Compound & Symmetry & Method & HSE06 hole complexity factor & mh* in the lightest direction (HSE06) [m₀] & Largest eigenvalue of the HSE06 hole effective mass tensor [m₀] & Minimum vertical separation between the two highest valence bands near the VBM (HSE06) [eV] & Assured hole Fermi surface complexity factor (HSE06) & Assured hole density-of-states effective mass (HSE06) [m₀] \\
\hline
ZnBe3Se4 & C2 & DFT-HSE06 & 1.6 & 0.57 & 0.66 & 0.02 & 1.6 & 0.81 \\